Simulation summary

r2SCAN gives Si self-diffusion along the Σ5 (310)[001] symmetric tilt grain boundary in diamond-cubic Si (charge 0) (remark: not checked against measurements; a lower path may exist) a diffusion barrier of the Si vacancy along [1-30] of 1.54 eV, a migration energy of the Si self-interstitial atom (SIA) in the [001] direction of 0.51 eV and a migration energy of the Si self-interstitial atom (SIA) in the [1-30] direction of 0.43 eV.